Computed values

At the DFT-PBEsol level, Mo2AuC (P63/mmc, hexagonal) (fixed Nb2AuC cell) shows a resistivity ρ at 300 K of 44.8 micro-ohm cm. According to DFT-PBEsol, SrYZn (I4/mmm, tetragonal) (remark: doubtful) has a resistivity ρ at 300 K of 233.8 micro-ohm cm. According to DFT-PBEsol, CaYCu2Ga4 (Amm2, orthorhombic) has a resistivity ρ at 300 K of 23.7 micro-ohm cm. At the DFT-r2SCAN level, Mg5InGa (P4/mmm) shows a resistivity ρ at 300 K of 8.6 micro-ohm cm. According to DFT-PBEsol, Pd5Au2Cu (I4/mmm, tetragonal) has a resistivity ρ at 300 K of 5.4 micro-ohm cm. According to DFT-PBEsol, GaAg3 (P-6m2, hexagonal) has a resistivity ρ at 300 K of 5.4 micro-ohm cm. According to DFT-r2SCAN, Ca2AgAl7 (P4mm) has a resistivity ρ at 300 K of 14.5 micro-ohm cm. According to DFT-PBEsol, WPtNi (I4mm) has a resistivity ρ at 300 K of 14.9 micro-ohm cm. At the DFT-r2SCAN level, Hf2TiN2 (R-3m, rhombohedral) (fixed Hf2ZrN2 cell) shows a resistivity ρ at 300 K of 90.2 micro-ohm cm. According to DFT-PBEsol, Hf4AsGeN2 (P-6m2, hexagonal) has a resistivity ρ at 300 K of 18.3 micro-ohm cm. At the DFT-r2SCAN level, Ti2NiAl8 (P4/mmm, tetragonal) (fixed Zr2NiAl8 cell) shows a resistivity ρ at 300 K of 37.1 micro-ohm cm. According to DFT-PBEsol, WNb5C6 (P-6m2, hexagonal) has a resistivity ρ at 300 K of 58.9 micro-ohm cm. At the DFT-PBEsol level, MgSc3Ru2 (P4/mmm, tetragonal) shows a resistivity ρ at 300 K of 12.5 micro-ohm cm. According to DFT-PBEsol, MgCa2Pt2 (Immm, orthorhombic) has a resistivity ρ at 300 K of 9.2 micro-ohm cm. According to DFT-r2SCAN, TiV2C2 (R-3m) has a resistivity ρ at 300 K of 17.6 micro-ohm cm. According to DFT-PBEsol, HfZrLiZn (P4mm, tetragonal) has a resistivity ρ at 300 K of 48.4 micro-ohm cm. According to DFT-r2SCAN, Nb2PtSi2 (Immm, orthorhombic) (fixed Nb2NiSi2 cell) has a resistivity ρ at 300 K of 17.8 micro-ohm cm. According to DFT-r2SCAN, Ti2Ru4AgAl3 (P4mm, tetragonal) has a resistivity ρ at 300 K of 19.9 micro-ohm cm. At the DFT-r2SCAN level, MgLu3O (Pmmm, orthorhombic) (fixed MgSc3O cell) shows a resistivity ρ at 300 K of 30.2 micro-ohm cm. According to DFT-PBEsol, WNb2Al (P4/mmm, tetragonal) has a resistivity ρ at 300 K of 35.0 micro-ohm cm. At the DFT-PBEsol level, Ti3IrGa5 (P-62m, hexagonal) shows a resistivity ρ at 300 K of 96.6 micro-ohm cm. According to DFT-r2SCAN, PtAuAg2 (P4mm, tetragonal) has a resistivity ρ at 300 K of 4.0 micro-ohm cm. At the DFT-r2SCAN level, SrZrAg2Zn2 (P-3m1, trigonal) shows a resistivity ρ at 300 K of 36.4 micro-ohm cm. According to DFT-r2SCAN, LaSnN (P4/nmm, tetragonal) (remark: doubtful) has a resistivity ρ at 300 K of 62.3 micro-ohm cm.